With transition-state theory on rev-vdW-DF2//r2SCAN+rVV10, we obtain for the reaction [C6H6N]* + Ru(tmm)(CO)3 → [C6H6N]Ru(tmm)(CO)2* + CO (Ru(tmm)(CO)3 = tricarbonyl(trimethylenemethane)ruthenium) at a full inhibitor layer of aniline (bound by aniline → C6H6N* + ½ H2; 4.5 per nm²), less one molecule per cell, on TiN(100) (clean surface) (1.78 nm² cell, gas at 10 Pa) (remark: not checked against measurements; an unconfirmed saddle; with estimated vibrations) a base-10 logarithm of the per-site net rate in s⁻¹ at 150 °C, assuming no competing reactions of -27.6, a base-10 logarithm of the per-site net rate in s⁻¹ at 250 °C, assuming no competing reactions of -22.8 and a base-10 logarithm of the per-site net rate in s⁻¹ at 350 °C, assuming no competing reactions of -19.5.

With transition-state theory on optB88-vdW//r2SCAN+rVV10, we obtain for the reaction Ru(EtCp)* + H2 → RuH* + EtCpH on hydroxylated monoclinic ZrO2(-111), with 4.5 bridging OH per nm², carrying the product of O-H* + Ru(EtCp)2 → O-Ru(EtCp)* + EtCpH (1.33 nm² cell, gas at 10 Pa) (remark: not checked against measurements; a lower path may exist; the precursor's own reaction is doubtful; the product can fall back, so it assumes a further step that takes 1 s) a base-10 logarithm of the per-site net rate in s⁻¹ at 150 °C, assuming no competing reactions of -11.7, a base-10 logarithm of the per-site net rate in s⁻¹ at 250 °C, assuming no competing reactions of -11.3, a base-10 logarithm of the per-site net rate in s⁻¹ at 350 °C, assuming no competing reactions of -11.2 and a base-10 logarithm of the per-site net rate in s⁻¹ at 450 °C, assuming no competing reactions of -10.4.

Calculations on the reaction O-H* + MoCl5 → O-MoCl4* + HCl at a full inhibitor layer of trimethoxy(phenyl)silane (bound by SiPh(OMe)3 + H* → SiC8H11O2* + CH4O; 2.1 per nm²) on amorphous SiO2 with 4.1 OH per nm² (1.45 nm² cell, gas at 10 Pa) with transition-state theory on rev-vdW-DF2//r2SCAN+rVV10 (remark: not checked against measurements; an unconfirmed saddle; one patch of a glass that a learned potential made; the slab has a lower form; with estimated vibrations) yield a base-10 logarithm of the per-site net rate in s⁻¹ at 250 °C, assuming no competing reactions of -4.5, a base-10 logarithm of the per-site net rate in s⁻¹ at 400 °C, assuming no competing reactions of -3.7 and a base-10 logarithm of the per-site net rate in s⁻¹ at 550 °C, assuming no competing reactions of -3.2.

Calculations on the reaction Hf(NMe2)4 → C8H23HfN4* + H* (by C-H scission; Hf(NMe2)4 = tetrakis(dimethylamido)hafnium) at a full inhibitor layer of 3-hexyne (bound by hexyne → C6H9* + ½ H2; 3.4 per nm²) on bare W(110) (1.48 nm² cell, gas at 10 Pa) with transition-state theory on optB88-vdW//r2SCAN+rVV10 (remark: not checked against measurements; a product has no bond to the surface, and might desorb; an unconfirmed saddle; assumes that the H is carried off; with estimated vibrations) yield a base-10 logarithm of the per-site net rate in s⁻¹ at 150 °C, assuming no competing reactions of -16.0, a base-10 logarithm of the per-site net rate in s⁻¹ at 250 °C, assuming no competing reactions of -14.2 and a base-10 logarithm of the per-site net rate in s⁻¹ at 350 °C, assuming no competing reactions of -13.0.

With transition-state theory on optB88-vdW//r2SCAN+rVV10, we obtain for the reaction MoO2Cl2 → MoO2Cl* + Cl* at a full inhibitor layer of acetic acid (bound by AcOH → C2H3O2* + ½ H2; 7.6 per nm²) on bare Ru(0001) (1.57 nm² cell, gas at 10 Pa) (remark: not checked against measurements; the adsorbed precursor is ionized, so this holds only at about one per cell; the inhibitors move aside, over an unknown barrier; the product can fall back, so it assumes a further step that takes 1 s; with estimated vibrations) a base-10 logarithm of the per-site net rate in s⁻¹ at 250 °C, assuming no competing reactions of -16.2, a base-10 logarithm of the per-site net rate in s⁻¹ at 400 °C, assuming no competing reactions of -15.6 and a base-10 logarithm of the per-site net rate in s⁻¹ at 550 °C, assuming no competing reactions of -15.2.

Calculations on the reaction [C4H9O3P]H* + Ru(EtCp)2 → [C4H9O3P]Ru(EtCp)* + EtCpH (Ru(EtCp)2 = bis(ethylcyclopentadienyl)ruthenium) at a full inhibitor layer of butylphosphonic acid (bound by BuPO3H2 + OH* → PC4H10O3* + H2O; 3.3 per nm²), less one molecule per cell, on amorphous HfO2 with 6.7 OH per nm² (1.19 nm² cell, gas at 10 Pa) with transition-state theory on r2SCAN+rVV10 (remark: not checked against measurements; from a constrained structure, not a true saddle; one patch of a glass that a learned potential made; with estimated vibrations) yield a base-10 logarithm of the per-site net rate in s⁻¹ at 150 °C, assuming no competing reactions of -22.0, a base-10 logarithm of the per-site net rate in s⁻¹ at 250 °C, assuming no competing reactions of -17.1 and a base-10 logarithm of the per-site net rate in s⁻¹ at 350 °C, assuming no competing reactions of -14.7.

Calculations on the reaction [C6H5N]H* + MoO2Br2 → [C6H5N]MoO2Br* + HBr at a full inhibitor layer of aniline (bound by aniline + OH* → C6H6N* + H2O; 4.5 per nm²), less one molecule per cell, on a-Al2O3 (7.2 OH/nm²) (1.11 nm² cell, gas at 10 Pa) with transition-state theory on optB88-vdW//r2SCAN+rVV10 (remark: not checked against measurements; one patch of a glass that a learned potential made; the slab has a lower form; with estimated vibrations) yield a base-10 logarithm of the per-site net rate in s⁻¹ at 250 °C, assuming no competing reactions of -3.6, a base-10 logarithm of the per-site net rate in s⁻¹ at 400 °C, assuming no competing reactions of -3.0 and a base-10 logarithm of the per-site net rate in s⁻¹ at 550 °C, assuming no competing reactions of -2.6.

With transition-state theory on optB88-vdW//r2SCAN+rVV10, we obtain for the reaction MoF6 → MoF5* + F* at a full inhibitor layer of acetic acid (bound by AcOH + NH2* → C2H3O2* + NH3; 4.3 per nm²), less one molecule per cell, on amorphous Si3N4, surface groups: 4.3 NH2/nm² + 4.3 NH/nm² (1.16 nm² cell, gas at 10 Pa) (remark: not checked against measurements; its edge-sharing tetrahedra may be unusually reactive; one patch of a glass that a learned potential made; the product can fall back, so it assumes a further step that takes 1 s; the slab has a lower form; with estimated vibrations) a base-10 logarithm of the per-site net rate in s⁻¹ at 250 °C, assuming no competing reactions of -2.1, a base-10 logarithm of the per-site net rate in s⁻¹ at 400 °C, assuming no competing reactions of -4.7 and a base-10 logarithm of the per-site net rate in s⁻¹ at 550 °C, assuming no competing reactions of -6.3.

Calculations on the reaction [O]* + MoCl5 → Cl* + [O]MoCl4* at a full inhibitor layer of pivalic acid (bound by tBuCOOH → C5H9O* + O* + ½ H2; 2.6 per nm²) on clean molybdenum (110) surface (1.54 nm² cell, gas at 10 Pa) with transition-state theory on rev-vdW-DF2//r2SCAN+rVV10 (remark: not checked against measurements; from a constrained structure, not a true saddle; other bonds change too; the adsorbed precursor is ionized, so this holds only at about one per cell; the product can fall back, so it assumes a further step that takes 1 s; the rate leaves out the wait in a deeper state, so may be far too fast; the top may be a constrained point on the way into the layer; with estimated vibrations) yield a base-10 logarithm of the per-site net rate in s⁻¹ at 250 °C, assuming no competing reactions of -3.3, a base-10 logarithm of the per-site net rate in s⁻¹ at 400 °C, assuming no competing reactions of -5.8 and a base-10 logarithm of the per-site net rate in s⁻¹ at 550 °C, assuming no competing reactions of -7.3.

With transition-state theory on optB88-vdW//r2SCAN+rVV10, we obtain for the reaction [C2H5O]* + Ru(EtCp)2 → EtCp* + [C2H5O]Ru(EtCp) (Ru(EtCp)2 = bis(ethylcyclopentadienyl)ruthenium) at a full inhibitor layer of ethanol (bound by EtOH → C2H5O* + ½ H2; 4.7 per nm²), less one molecule per cell, on bare Cu(111) (1.48 nm² cell, gas at 10 Pa) (remark: not checked against measurements; a lower path may exist; an inhibitor lifts off the surface, over an unknown barrier; from a constrained structure, not a true saddle; with estimated vibrations) a base-10 logarithm of the per-site net rate in s⁻¹ at 150 °C, assuming no competing reactions of -19.7, a base-10 logarithm of the per-site net rate in s⁻¹ at 250 °C, assuming no competing reactions of -15.6 and a base-10 logarithm of the per-site net rate in s⁻¹ at 350 °C, assuming no competing reactions of -13.0.

With transition-state theory on r2SCAN+rVV10, we obtain for the reaction O-H* + HfCl4 → O-HfCl3* + HCl at a full inhibitor layer of (dimethylamino)trimethylsilane (bound by SiMe3(NMe2) + H* → SiC3H9* + C2H7N; 2.7 per nm²), less one molecule per cell, on amorphous MoO3 with 4.1 OH per nm² (a model of molybdenum's native oxide) (1.46 nm² cell, gas at 10 Pa) (remark: not checked against measurements; a surface atom is drawn up, over an unknown barrier; an unconfirmed saddle; one patch of a glass that a learned potential made; with estimated vibrations) a base-10 logarithm of the per-site net rate in s⁻¹ at 150 °C, assuming no competing reactions of 4.0, a base-10 logarithm of the per-site net rate in s⁻¹ at 250 °C, assuming no competing reactions of 3.9 and a base-10 logarithm of the per-site net rate in s⁻¹ at 350 °C, assuming no competing reactions of 3.6.

Calculations on the reaction PH2(tBu) → PH2* + tBu* (PH2(tBu) = (tert-butyl)phosphine) on adsorbate-free Si(100) with p(2×2) dimer buckling (1.18 nm² cell, gas at 10 Pa) with transition-state theory on optB88-vdW//r2SCAN+rVV10 (remark: r2SCAN+rVV10 missed its lab check on sticking probabilities; a higher saddle may lie on the way; a lower path may exist; with estimated vibrations) yield a base-10 logarithm of the per-site net rate in s⁻¹ at 150 °C, assuming no competing reactions of -3.9, a base-10 logarithm of the per-site net rate in s⁻¹ at 250 °C, assuming no competing reactions of -0.7, a base-10 logarithm of the per-site net rate in s⁻¹ at 350 °C, assuming no competing reactions of 1.0 and a base-10 logarithm of the per-site net rate in s⁻¹ at 450 °C, assuming no competing reactions of 1.1.

With transition-state theory on rev-vdW-DF2//r2SCAN+rVV10, we obtain for the reaction O-H* + Ru(tmm)(CO)3 → O-Ru(CO)3(tmm·H)* (Ru(tmm)(CO)3 = tricarbonyl(trimethylenemethane)ruthenium) at a full inhibitor layer of bis(dimethylamino)dimethylsilane (bound by SiMe2(NMe2)2 + H* → SiC4H12N* + C2H7N; 2.0 per nm²), less one molecule per cell, on amorphous TiO2 with 4.1 OH per nm² (1.46 nm² cell, gas at 10 Pa) (remark: not checked against measurements; one patch of a glass that a learned potential made; the product can fall back, so it assumes a further step that takes 1 s; with estimated vibrations) a base-10 logarithm of the per-site net rate in s⁻¹ at 150 °C, assuming no competing reactions of -8.1, a base-10 logarithm of the per-site net rate in s⁻¹ at 250 °C, assuming no competing reactions of -9.2 and a base-10 logarithm of the per-site net rate in s⁻¹ at 350 °C, assuming no competing reactions of -9.9.

Calculations on the reaction Ru(cymene)(chd) → C16H21Ru* + H* (by C-H scission; Ru(cymene)(chd) = (1,3-cyclohexadiene)(p-cymene)ruthenium) on bare C54 TiSi2(001) surface (1.57 nm² cell, gas at 10 Pa) with transition-state theory on optB88-vdW//r2SCAN+rVV10 (remark: r2SCAN+rVV10 missed its lab check on sticking probabilities; a higher saddle may lie on the way; assumes that the H is carried off; the adsorbed molecule has a nearly broken bond; the slab has a lower form) yield a base-10 logarithm of the per-site net rate in s⁻¹ at 150 °C, assuming no competing reactions of 4.2, a base-10 logarithm of the per-site net rate in s⁻¹ at 250 °C, assuming no competing reactions of 4.1, a base-10 logarithm of the per-site net rate in s⁻¹ at 350 °C, assuming no competing reactions of 4.1 and a base-10 logarithm of the per-site net rate in s⁻¹ at 450 °C, assuming no competing reactions of 4.0.